Formula	System	Method	Remark	Electron affinity [eV]
ordered MoS1.5Se0.5	sheet	r2SCAN	doubtful	5.55